We ran PBEsol+DMFT on As2La2O2TiZn [No. 115] (under uniaxial strain of +1.5% in the [100] direction, other dimensions fixed) and found that its largest lasting magnetic moment of any d shell in the paramagnetic regime is 0.494 μB, its largest instantaneous d-shell magnetic moment is 1.700 μB and its QP mass enhancement is 1.364.

When Fe7Ni [No. 47] (-0.75% isotropic strain within the (001) plane) is calculated with PBEsol+DMFT, the largest lasting magnetic moment of any d shell in the paramagnetic regime is 2.183 μB and the largest instantaneous d-shell magnetic moment is 2.551 μB.

When CuO6Sr3Ti [No. 15] is calculated with PBEsol+DMFT, the largest lasting magnetic moment of any d shell in the paramagnetic regime is 0.833 μB and the largest instantaneous d-shell magnetic moment is 0.935 μB.

When CuNiP2Sr [No. 22] (ordered F222 structure) is calculated with PBEsol+DMFT, the largest lasting magnetic moment of any d shell in the paramagnetic regime is 0.074 μB, the largest instantaneous d-shell magnetic moment is 0.955 μB and the QP mass enhancement is 1.197.

When RuCo2NiSi2 [P3m1] is calculated with PBEsol+DMFT, the largest lasting magnetic moment of any d shell in the paramagnetic regime is 0.227 μB, the largest instantaneous d-shell magnetic moment is 1.399 μB and the QP mass enhancement is 1.558.

We ran PBEsol+DMFT on CMoNbSn [No. 164] and found that its largest lasting magnetic moment of any d shell in the paramagnetic regime is 0.107 μB, its largest instantaneous d-shell magnetic moment is 1.755 μB and its QP mass enhancement is 1.097.

When Fe3MnN4 [No. 7] is calculated with PBEsol+DMFT, the largest lasting magnetic moment of any d shell in the paramagnetic regime is 0.863 μB, the largest instantaneous d-shell magnetic moment is 2.123 μB and the QP mass enhancement is 1.670.

When Mn4N [Pm-3m] (+1.6% uniaxial strain along [111]) is calculated with PBEsol+DMFT, the largest lasting magnetic moment of any d shell in the paramagnetic regime is 3.084 μB and the largest instantaneous d-shell magnetic moment is 3.405 μB.

We ran PBEsol+DMFT on Ir3Pd2 [I4/mmm] and found that its largest lasting magnetic moment of any d shell in the paramagnetic regime is 0.048 μB, its largest instantaneous d-shell magnetic moment is 0.806 μB and its QP mass enhancement is 1.030.

When Al3CoHf2 [No. 65] is calculated with PBEsol+DMFT, the largest lasting magnetic moment of any d shell in the paramagnetic regime is 0.482 μB, the largest instantaneous d-shell magnetic moment is 1.519 μB and the QP mass enhancement is 1.359.

When B4CoFe2Ni [No. 38] (-1% isotropic strain within the (010) plane) is calculated with PBEsol+DMFT, the largest lasting magnetic moment of any d shell in the paramagnetic regime is 0.583 μB, the largest instantaneous d-shell magnetic moment is 1.767 μB and the QP mass enhancement is 2.034.

We ran PBEsol+DMFT on CoAg4Al3 [Pm] (on the lattice of CoAg4Cu3) and found that its largest lasting magnetic moment of any d shell in the paramagnetic regime is 0.400 μB, its largest instantaneous d-shell magnetic moment is 1.389 μB and its QP mass enhancement is 1.437.

When Sc4Pt2PdLi [R-3m] (on the lattice of Sc4Pt2PdCu) is calculated with PBEsol+DMFT, the largest lasting magnetic moment of any d shell in the paramagnetic regime is 0.025 μB, the largest instantaneous d-shell magnetic moment is 0.748 μB and the QP mass enhancement is 1.003.

When Al3Ir2Mn [No. 123] (-3.6% biaxial strain in (110), no Poisson relaxation) is calculated with PBEsol+DMFT, the largest lasting magnetic moment of any d shell in the paramagnetic regime is 1.290 μB, the largest instantaneous d-shell magnetic moment is 2.168 μB and the QP mass enhancement is 2.453.

We ran PBEsol+DMFT on Co2GeRuSi2 [No. 38] (under uniaxial strain of +2% in the [001] direction, other dimensions fixed) and found that its largest lasting magnetic moment of any d shell in the paramagnetic regime is 0.335 μB, its largest instantaneous d-shell magnetic moment is 1.404 μB and its QP mass enhancement is 1.468.

When Al3Co2Ni [No. 123] is calculated with PBEsol+DMFT, the largest lasting magnetic moment of any d shell in the paramagnetic regime is 0.196 μB, the largest instantaneous d-shell magnetic moment is 1.324 μB and the QP mass enhancement is 1.374.

We ran PBEsol+DMFT on Mn2Ni4PdPt [No. 47] (+1.5% isotropic strain within the (001) plane) and found that its largest lasting magnetic moment of any d shell in the paramagnetic regime is 3.752 μB and its largest instantaneous d-shell magnetic moment is 3.877 μB.

We ran PBEsol+DMFT on Mn2S8TiV [No. 2] and found that its largest lasting magnetic moment of any d shell in the paramagnetic regime is 2.929 μB and its largest instantaneous d-shell magnetic moment is 3.200 μB.

We ran PBEsol+DMFT on C2GeSnTi2 [No. 119] and found that its largest lasting magnetic moment of any d shell in the paramagnetic regime is 0.245 μB, its largest instantaneous d-shell magnetic moment is 1.541 μB and its QP mass enhancement is 1.228.

When Fe2O8Ti3 [No. 12] is calculated with PBEsol+DMFT, the largest lasting magnetic moment of any d shell in the paramagnetic regime is 3.813 μB and the largest instantaneous d-shell magnetic moment is 3.846 μB.

We ran PBEsol+DMFT on FeCo3Al2 [P4/mmm] and found that its largest lasting magnetic moment of any d shell in the paramagnetic regime is 2.516 μB and its largest instantaneous d-shell magnetic moment is 2.744 μB.

We ran PBEsol+DMFT on CoNiSb4V2 [No. 164] and found that its largest lasting magnetic moment of any d shell in the paramagnetic regime is 0.700 μB, its largest instantaneous d-shell magnetic moment is 2.119 μB and its QP mass enhancement is 1.536.

When PbPdTi [No. 216] is calculated with PBEsol+DMFT, the largest lasting magnetic moment of any d shell in the paramagnetic regime is 0.016 μB and the largest instantaneous d-shell magnetic moment is 1.648 μB.

When Mn2S3Se3V2 [No. 6] (with the lattice vectors of Co2V2Se3S3) is calculated with PBEsol+DMFT, the largest lasting magnetic moment of any d shell in the paramagnetic regime is 3.488 μB and the largest instantaneous d-shell magnetic moment is 3.687 μB.

We ran PBEsol+DMFT on HgMn4S4Te [No. 8] (with the lattice vectors of Cd4HgS4Te) and found that its largest lasting magnetic moment of any d shell in the paramagnetic regime is 4.837 μB and its largest instantaneous d-shell magnetic moment is 4.853 μB.

We ran PBEsol+DMFT on AgCr2Ni [No. 123] and found that its largest lasting magnetic moment of any d shell in the paramagnetic regime is 3.518 μB and its largest instantaneous d-shell magnetic moment is 3.768 μB.

We ran PBEsol+DMFT on FeMgMnV [No. 216] and found that its largest lasting magnetic moment of any d shell in the paramagnetic regime is 1.755 μB, its largest instantaneous d-shell magnetic moment is 2.519 μB and its QP mass enhancement is 2.620.

When L12 Fe3Ga [Pm-3m] is calculated with PBEsol+DMFT, the largest lasting magnetic moment of any d shell in the paramagnetic regime is 1.776 μB and the largest instantaneous d-shell magnetic moment is 2.322 μB.

We ran PBEsol+DMFT on Co4NiTa [No. 216] (with the lattice vectors of TaIrCo4) and found that its largest lasting magnetic moment of any d shell in the paramagnetic regime is 0.488 μB, its largest instantaneous d-shell magnetic moment is 1.510 μB and its QP mass enhancement is 1.845.

We ran PBEsol+DMFT on AuMn4Tb [No. 216] (remark: not the ground state) and found that its largest lasting magnetic moment of any d shell in the paramagnetic regime is 2.355 μB and its largest instantaneous d-shell magnetic moment is 2.911 μB.

When Co4FeW3 [No. 139] is calculated with PBEsol+DMFT, the largest lasting magnetic moment of any d shell in the paramagnetic regime is 1.100 μB, the largest instantaneous d-shell magnetic moment is 2.028 μB and the QP mass enhancement is 1.836.

When Co3Mo [No. 194] (with the lattice vectors of Co3Ni) is calculated with PBEsol+DMFT, the largest lasting magnetic moment of any d shell in the paramagnetic regime is 0.188 μB, the largest instantaneous d-shell magnetic moment is 1.744 μB and the QP mass enhancement is 1.445.